1. hexagonal gallium mononitride, H-Mn pair (H(i)–Mn(Ga)), charge +1, spin 2, about Cs symmetry, nucleus: Ga with 4 N at 1.94 to 2.02 Å, 4.45 Å from the atom with the most spin: PBEsol on HSE06 geometries (remark: the isotropic part lacks core polarization) A_iso(⁶⁹Ga) 26.3 MHz, dipolar hyperfine coupling T(⁶⁹Ga) (A∥ = A_iso + 2T) 2.41 MHz
2. amorphous In-Zn oxide (In:Zn = 1:2), O atom (bonded to 4 Zn; 3.03 Å from the defect) at interstitial H (charge -1; as a hydroxyl; nearest metals Zn at 2.2 Å, Zn at 2.5 Å, Zn at 2.6 Å, In at 2.8 Å and In at 2.9 Å): DFT (r2SCAN) (remark: such values missed their lab check; a learned potential made the glass; it may ionize in a larger cell; metals trap two of the electrons, and in HSE06 such forms are almost never as stable as charge +1) ¹⁷O QCC (C_Q) 1.78 MHz, quadrupole asymmetry parameter η 0.45
3. a-In–Ga–Zn–O with cation ratio In:Ga:Zn = 3:2:1, O atom (bonded to 2 Ga and 1 Zn; 3.36 Å from the defect) at interstitial H (charge +1; as a hydroxyl; nearest metals Zn at 2.4 Å, Ga at 2.5 Å, Zn at 2.5 Å, In at 2.9 Å and In at 3.1 Å): DFT (r2SCAN) (remark: such values missed their lab check; a learned potential made the glass) ¹⁷O QCC (C_Q) 5.19 MHz, quadrupole asymmetry parameter η 0.16
4. hexagonal lanthanum sesquioxide, Si-N pair (Si(La)–N(O)), charge 0, at a 4-fold site of O, C1 but nearly Cs symmetry, atom: the defect's Si, with 3 O, 1 N and 1 La as neighbours: DFT (r2SCAN) largest eigenvalue of the on-site force-constant matrix (all other atoms held fixed) 39.6 eV/Å², self-force constant along the middle principal axis with the rest of the lattice frozen 36.0 eV/Å², on-site force constant along the softest direction (all other atoms fixed) 29.3 eV/Å²
5. Si22C22O33H66 supercell representing low-k OSG (SiCOH) with one terminal methyl per Si, reaction Si-O + H2S → Si-SH + H-O of one molecule with one Si-O bond, at one Si–O–Si linkage of 127°, 1.64 Å breaking bond selected for a low-energy saddle point, target Si bonded to 3 O and 1 C, leaving O to 2 Si: transition-state theory on r2SCAN+rVV10 (remark: not checked against measurements; the glass is a bond-switching model; rough, as the saddle's unstable mode wasn't resolved; no tunnelling or back reaction) log₁₀(k_0/s⁻¹) at 900 °C, with the zero-point term absorbed into the prefactor k_0 10.5
6. rhombohedral Bi2Te3 (R-3m), Sb on Bi's site: r2SCAN+rVV10 Bader charge on Sb for defect charge state q = 0 0.59 e
7. amorphous GaZnO_x (Ga/Zn = 5/1), Ga atom (bonded to 4 O; 2.85 Å from the defect) at interstitial H (charge -1; as H on metal; nearest metals Ga at 1.5 Å, Ga at 2.5 Å, Ga at 2.8 Å, Ga at 2.9 Å and Ga at 2.9 Å): HSE06 on r2SCAN geometries (remark: such values missed their lab check; a learned potential made the glass; usually not the lowest form at this charge; includes a lasting rearrangement of the glass) ⁷¹Ga quadrupole coupling constant (C_Q) -22.9 MHz
8. reaction NbH3Cp2(g) + 4 SiH3Cl(g) → NbSi2(s) + 2 CpH(g) + 2 SiH2Cl2(g) + 9/2 H2(g): r2SCAN+rVV10//rev-vdW-DF2 (remark: this method missed its lab check, putting depositions too far uphill) electronic energy change of the reaction, ΔE -0.72 eV, reaction free energy at 200 °C with each gas at 1 bar -2.76 eV, reaction free energy at 300 °C with each gas at 1 bar -3.17 eV, reaction free energy at 400 °C with each gas at 1 bar -3.58 eV
9. the transition state in the aqueous oxidation of the Si-H bond of Si(GeH3)3-H (a cluster model of SiGe) by peracetic acid with HF, 3 further explicit waters, etchant at 1 mol/L, its parts already together, one-step oxidation; at this point: Si-O forms, H-O forms, Si-H breaks, O-O breaks and 4 H transfers: ωB97M-V/SMD//B3LYP-D4 WBI(Si–H_leaving) 0.66, q_IAO(central Si) 0.46 e, IAO atomic charge on the departing H atom -0.09 e, Si-O Wiberg bond order (forming bond) 0.43
10. amorphous InGaO_x (In/Ga = 1/1), Ga atom (bonded to 4 O; to 5 O without the defect; 3.29 Å from the defect) at an O vacancy holding one H (charge -1; as H on metal; the missing O was bonded to 2 In and 1 Ga; nearest metals Ga at 1.5 Å, In at 1.8 Å, In at 2.3 Å, Ga at 3.0 Å and Ga at 3.3 Å): DFT (r2SCAN) (remark: such values missed their lab check; a learned potential made the glass; it may ionize in a larger cell; metals trap two of the electrons, and in HSE06 such forms are almost never as stable as charge +1; the sign means little, as η is near 1) ⁷¹Ga quadrupole coupling constant (C_Q) -17.9 MHz, quadrupole asymmetry parameter η 0.98
11. diamond cubic elemental silicon, Te-S pair (Te(Si)–S(Si)), energetically preferred configuration in each charge state: hybrid DFT (HSE06) (remark: a charge isn't stable at this strain) formation energy relative to the unstrained crystal at +2% biaxial strain in the (001) plane, most stable orientation, defect charge 0 -328 meV, strain-induced shift in formation energy for the lowest-energy defect orientation, uniaxial stress along [110], +1% strain, q = 0 -58 meV
12. initially bare TiN(100), then modified (N replaced by 3 F: 2.8 per nm²), recoil ejection of TiF4 from the surface, kick along the outward normal to the group TiF4 as a whole with ligands that it shared with its neighbours, which has 1 Ti-N and 4 F-Ti bonds to the surface and whose Ti lies 0.20 Å below the highest atom, 0.71 nm² cell at 0 K, one trajectory after a recoil of 9.062 eV: r2SCAN molecular dynamics height gain of the TiF4 after 15.37 fs 0.540 Å, height gain of the TiF4 after 32.11 fs 1.04 Å, height gain of the TiF4 after 51.76 fs 1.54 Å, height gain of the TiF4 after 74.22 fs 2.06 Å, height gain of the TiF4 after 96.67 fs 2.54 Å, height gain of the TiF4 after 120.72 fs 3.03 Å
13. a shorted capacitor of polar (Pca21) HfO2 (111) between V(111) electrodes, 6 cation planes thick, bcc V strained to fit the film, abrupt single-domain model, polarization counted from cubic fluorite: r2SCAN+rVV10 (remark: the same calculation in HSE06 missed its lab check; an electrode reconstructed) electron injection barrier at the electrode from which the polarization points away 1.27 eV, conduction-band offset from the electrode Fermi level (P toward the interface) 1.45 eV, p-type Schottky barrier with polarisation pointing away from the interface 3.67 eV, E_F − E_V at the interface that the polarisation points towards 3.49 eV
14. 5-atom Mn nucleus on a Cu(100) substrate, without surface reaction: r2SCAN+rVV10 (remark: this method missed its lab check) total energy difference, heaped or upright configuration minus flat-lying configuration 0.84 eV
15. a regular Si-Si bond near the interface of SiO2 on relaxed Si0.75Ge0.25(001), 1.3 Å into the Si0.75Ge0.25 from interface 2, at a site bonded to 2 O + 2 Si: TASK (remark: one site in one model; shallow levels aren't counted) charge state stable throughout the band gap of Si0.75Ge0.25 0.00 e
16. oxygen vacancy near the a-La2O3/a-SiO2 interface, at a depth of 4.4 Å in amorphous SiO2 from interface 1, 2-fold coordinated by Si: hybrid DFT (HSE06) (remark: one site in one model; this method missed its lab check) isotropic 29Si hyperfine parameter at the most spin-polarized atom in charge state +1 -1146.6 MHz
17. Si–N bond cleavage in Si(NH2)(OH)2-NH2 (a silicon nitride cluster model) by HF2⁻ with NH4⁺ in aqueous solution, microsolvated by 3 additional H2O, c(preassociated etchant) = 1 mol/L, competing associative path, not the lowest path found: PBE0-D3(BJ)/SMD//B3LYP-D4 (remark: this method missed its lab check; ωB97M-V's Si-N barriers are far below those from measured etch rates) Gibbs free energy of activation ΔG‡ at 25 °C for the greatest climb from the reactants or any previously reached minimum 32.6 kJ mol⁻¹
18. interstitial Pt in OSG (SiCOH) (a quarter of bridging linkages CH2), mean over the most stable site of each cell: PBEsol on r2SCAN geometries (remark: not checked against measurements; the glass is a bond-switching model) (+1/+2) charge transition level above the VBM 0.24 eV, (0/+1) charge transition level above the VBM 0.57 eV, (−1/0) charge transition level above the VBM 4.31 eV
19. InF3(01-12), ligand transfer F* + Ga(NMe2)3 → NMe2* + GaF(NMe2)2, which hands NMe2 to a top In atom (originally bonded to 6 F), 1.17 nm² cell: rev-vdW-DF2//r2SCAN+rVV10 (remark: not checked against measurements; a structure isn't fully relaxed; its electronic state is in doubt; the product has a lower form) overall reaction energy, separated reactants to separated products 0.78 eV, E_des of the gaseous product 2.79 eV
20. Ru (P63/mmc), Si-Si pair (Si on Ru's site), 96-site supercell, 4.33 Å apart, on lattice sites 4.27 Å apart, sharing 3 host neighbours: DFT (r2SCAN) relaxation volume difference ΔΩ_rel (pair minus sum of isolated defects) 0.1 Å^3, greatest distance moved by a host atom 0.03 Å, partial charge on silicon from Bader analysis 0.33 e, nearest Si–Ru separation 2.63 Å, displacement of Si from the ideal lattice site 0.03 Å
21. *HfNF2 + *H → *HfNF + *HF on the mixed Hf/N-terminated HfN(100) surface: rev-vdW-DF2 (remark: this method missed its lab check; freeing the products takes more than this barrier; the path's real top is probably higher; a lower minimum lies just before the saddle; only an estimate, as no saddle converged; a reactant or product has no intact minimum) activation barrier from reactants adsorbed at infinite separation 2.58 eV
22. reaction Ti(CH3)2Cp2(g) + 2 SiH3CH3(g) → TiSi2(s) + 14/3 CH3CCH(g) + 14/3 H2(g): r2SCAN+rVV10//rev-vdW-DF2 (remark: this method missed its lab check, putting depositions too far uphill) electronic energy change of the reaction, ΔE 9.48 eV, reaction free energy at 200 °C with each gas at 1 bar 4.42 eV, reaction free energy at 300 °C with each gas at 1 bar 3.51 eV, reaction free energy at 400 °C with each gas at 1 bar 2.59 eV
23. isolated neutral Re–Tl atom pair, lowest electronic state found, head-on collision, vs. center-of-mass energy: scalar-relativistic ωB97M-V (remark: not checked against measurements) distance of closest approach r_0 at E = 300 eV 1.031 Å, distance of closest approach r_0 at E = 1000 eV 0.785 Å, distance of closest approach r_0 at E = 3000 eV 0.592 Å
24. a single Zn adatom on diamond(111), with one H on each top C atom: DFT-PBEsol (remark: the same calculation in r2SCAN+rVV10 missed its lab check on barriers; a barrier under about 0.01 eV isn't resolved) activation energy for adatom hopping along the easiest direction 0.002 eV